Compound	Case	Method	Remark	Result
clean TiN(100) surface	reaction C4H4N* + H2 → pyrrole + H* at a full inhibitor layer of pyrrole (bound by pyrrole → C4H4N* + ½ H2; 3.9 per nm²), 1.78 nm² supercell, gas pressure 10 Pa	transition-state theory on rev-vdW-DF2//r2SCAN+rVV10	r2SCAN+rVV10 missed its lab check on layers' densities and losses; a lower path may exist	log10 of the reverse rate constant in s⁻¹ (250 °C) 8.5; log10 of the reaction probability per collision (250 °C) -11.1
bare (110) face of tungsten	reaction C4H11O3Si* + H2 → Si(nBu)(OH)3 + H* at a full inhibitor layer of butyltrihydroxysilane (bound by Si(nBu)(OH)3 → SiC4H11O3* + ½ H2; 5.4 per nm²), 1.48 nm² supercell, gas pressure 10 Pa	transition-state theory on optB88-vdW//r2SCAN+rVV10	r2SCAN+rVV10 missed its lab check on layers' densities and losses; a higher saddle may lie on the way; may be too slow, as its settled product isn't used	log10 of the reverse rate constant in s⁻¹ (250 °C) 9.3; log10 of the reaction probability per collision (250 °C) -18.1
bare (0001) face of ruthenium	reaction C4H7O2* → C4H7O* + O* at a full inhibitor layer of butanoic acid (bound by nPrCOOH → C4H7O2* + ½ H2; 6.3 per nm²), A = 1.57 nm² per cell	transition-state theory on optB88-vdW//r2SCAN+rVV10	r2SCAN+rVV10 missed its lab check on layers' densities and losses; the products may lie far above their lowest places; with estimated vibrations	log10 of the reverse rate constant in s⁻¹ (250 °C) 9.2
bare (111) face of copper	reaction HfCp2Me2 → Hf(C5H5)2Me* + Me* (HfCp2Me2 = bis(cyclopentadienyl)dimethylhafnium) at a full inhibitor layer of 3-hexyne (bound by hexyne → C6H9* + ½ H2; 2.7 per nm²), 1.48 nm² supercell, gas pressure 10 Pa	transition-state theory on r2SCAN+rVV10	not checked against measurements; a product has no bond to the surface, and might desorb; from a constrained structure, not a true saddle; the inhibitors move aside, over an unknown barrier; with estimated vibrations	log10 of the reverse rate constant in s⁻¹ (250 °C) 9.8
a-HfO2 (6.7 OH/nm²)	reaction Hf(NEtMe)4 → HfC12H32N4(H)* (in which the surface's O-H bond parts, with what it took from the surface in brackets; Hf(NEtMe)4 = tetrakis(ethylmethylamido)hafnium) at a full inhibitor layer of ethanol (bound by EtOH + OH* → C2H5O* + H2O; 5.9 per nm²), less one molecule per cell,, 1.19 nm² supercell, gas pressure 10 Pa	transition-state theory on rev-vdW-DF2//r2SCAN+rVV10	not checked against measurements; a product has no bond to the surface, and might desorb; an unconfirmed saddle; one patch of a glass that a learned potential made; with estimated vibrations	log10 of the reverse rate constant in s⁻¹ (250 °C) 12.9
bare (110) face of molybdenum	reaction MoO2Cl2 → MoOCl2* + O* at a full inhibitor layer of butanethiol (bound by BuSH → C4H9S* + ½ H2; 5.9 per nm²), less one molecule per cell,, 1.54 nm² supercell, gas pressure 10 Pa	transition-state theory on r2SCAN+rVV10	not checked against measurements; from a constrained structure, not a true saddle; the top may be a constrained point on the way into the layer; with estimated vibrations	log10 of the reverse rate constant in s⁻¹ (400 °C) -11.8; log10 of the reaction probability per collision (400 °C) -0.2